First-principles data

An In atom (bonded to 4 O at 2.03 to 2.20 Å) in indium gallium oxide (amorphous, 1 In per 1 Ga) (pristine, quenched model 6) was studied in r2SCAN with semicore states (remark: such values missed their lab check, which had only other elements; a learned potential made the glass; the sign means little, as η is near 1), where its quadrupole coupling C_Q of ¹¹⁵In equals 217 MHz.

Within PBEsol, perovskite SrZrO3:Hf (2 Hf_Zr per 8 f.u.) (single SQS, zero stress, space group P21/m) (remark: not checked against measurements; its force constants are noisier than usual) is found to have a lowest zone-center optical phonon (40-atom cell, no LO-TO splitting) of 67 cm-1 and a highest zone-center optical phonon (40-atom cell, no LO-TO splitting) of 786 cm-1.